Calculated properties

orthorhombic Ca6RhAg5 in Cmmm, #65 / DFT-r2SCAN / small-sphere absorption in water over the 400–700 nm range 44 μm²/μm³ / small-sphere absorption in water over the 700–1350 nm range 5.0 μm²/μm³